Simulation summary

| formula | space group | system | functional | remark | result | experimental value |
|---|---|---|---|---|---|---|
| CsAu3O2 | P-3m1 | -1.5% isotropic strain within the (10-10) plane | DFT-PBE | - | min. optical phonon freq. at Γ (imag. as negative) 21.85 cm^-1; direction-averaged optical dielectric constant 4.254; mean long-wavelength refractive index 2.063 | - |
| Cr3Nb2WN6 | Cmmm | - | PET-OMat-S (machine-learned potential) | - | min. optical phonon freq. at Γ (imag. as negative) -141.5 cm^-1 | - |
| rock-salt PbSe | Fm-3m | -1% biaxial strain in the (001) plane | PET-MAD-S 1.6 (machine-learned potential) | - | min. optical phonon freq. at Γ (imag. as negative) 47.77 cm^-1 | - |
| hexagonal La2O2S | P-3m1 | -1.2% biaxial strain in the (11-20) plane | optB88-vdW | - | min. optical phonon freq. at Γ (imag. as negative) 105.0 cm^-1 | - |
| TiTa | Cmmm | uniaxial strain ε = -2.4% along [100] | DFT-PBEsol | - | min. optical phonon freq. at Γ (imag. as negative) 31.24 cm^-1 | - |
| AlNbC2 | P6_3mc | in the GaNbC2 lattice | DFT-PBE | - | min. optical phonon freq. at Γ (imag. as negative) 86.24 cm^-1 | - |
| Ga2AlAs3 | Imm2 | +2% isotropic strain within the (001) plane | SevenNet-l3i5 (machine-learned potential) | - | min. optical phonon freq. at Γ (imag. as negative) 85.41 cm^-1 | - |
| LiAgGa2 | Fm-3m | - | SevenNet-l3i5 (machine-learned potential) | - | min. optical phonon freq. at Γ (imag. as negative) 74.33 cm^-1 | - |
| WC-type MoN | P-6m2 | +1.5% biaxial strain in the (0001) plane | PET-OMat-S (machine-learned potential) | - | min. optical phonon freq. at Γ (imag. as negative) 373.6 cm^-1 | - |
| BaPbZr2O6 | Pmm2 | -3% biaxial strain in the (001) plane, other dimensions held | DFT-PBEsol | - | min. optical phonon freq. at Γ (imag. as negative) 54.06 cm^-1; direction-averaged optical dielectric constant 5.537; mean long-wavelength refractive index 2.353 | - |
| V2TaNbO8 | C222 | - | SevenNet-0 (machine-learned potential) | - | min. optical phonon freq. at Γ (imag. as negative) 65.51 cm^-1 | - |
| ordered Zr0.5Ti0.5O2 | I-4m2 | in the HfZrO4 lattice | DFT-PBEsol | - | min. optical phonon freq. at Γ (imag. as negative) -262.4 cm^-1; direction-averaged optical dielectric constant 5.720; mean long-wavelength refractive index 2.392; birefringence (ne − no) -0.133 | Zr0.5Ti0.5O2 (Pbcn): refractive index = 2.2 (film, at 500 nm) |
| antifluorite magnesium plumbide | - | - | MACE-MPA-0 (machine-learned potential) | - | min. optical phonon freq. at Γ (imag. as negative) 158.9 cm^-1 | - |
| Hf2TiS3Se3 | P3m1 | - | MACE-MPA-0+D3(BJ) (machine-learned potential) | - | min. optical phonon freq. at Γ (imag. as negative) 16.13 cm^-1 | - |
| BST50 | P4mm | - | DFT-PBE | - | min. optical phonon freq. at Γ (imag. as negative) -99.03 cm^-1; direction-averaged optical dielectric constant 5.901; mean long-wavelength refractive index 2.429; birefringence (ne − no) -0.173 | Ba0.5Sr0.5TiO3 (alloy, Pm-3m): electronic permittivity = 5.43 (298 K, square of refractive index, film deposited at 25% OMR, refractive index squared), refractive index = 2.45 (film, at 470 nm, 298 K) |
| aktashite (Cu6Hg3As4S12) | - | uniaxial strain ε = +3% along [0001] | DFT-PBEsol | - | min. optical phonon freq. at Γ (imag. as negative) 36.96 cm^-1 | - |
| CuGaW2O8 | P2 | - | PET-MAD-S 1.6+D3(BJ) (machine-learned potential) | - | min. optical phonon freq. at Γ (imag. as negative) 90.56 cm^-1 | - |
| Mg3InAlO6 | R3m | - | SevenNet-l3i5 (machine-learned potential) | - | min. optical phonon freq. at Γ (imag. as negative) 63.81 cm^-1 | - |
| RbKSn2O3 | R-3m | +0.5% isotropic strain within the (0001) plane | DFT-PBEsol | - | min. optical phonon freq. at Γ (imag. as negative) -42.81 cm^-1 | - |
| cesium aluminum molybdate | P-3m1 | - | DFT-PBEsol | - | min. optical phonon freq. at Γ (imag. as negative) 14.63 cm^-1; direction-averaged optical dielectric constant 2.972; mean long-wavelength refractive index 1.724; birefringence (ne − no) -0.042 | - |
| CdMnTe2 | P3m1 | - | PET-OMat-S (machine-learned potential) | not the ground state | min. optical phonon freq. at Γ (imag. as negative) 31.62 cm^-1 | - |
| TiTa2Al9 | Fmmm | +1.5% (001) biaxial strain, out-of-plane dimension fixed | PET-OMat-S (machine-learned potential) | - | min. optical phonon freq. at Γ (imag. as negative) 78.99 cm^-1 | - |
| AuGaSTe | Aem2 | - | PET-OMat-S (machine-learned potential) | - | min. optical phonon freq. at Γ (imag. as negative) -35.40 cm^-1 | - |
| platinum disulfide | - | 2D form | MACE-MPA-0 (machine-learned potential) | - | min. optical phonon freq. at Γ (imag. as negative) 285.0 cm^-1 | - |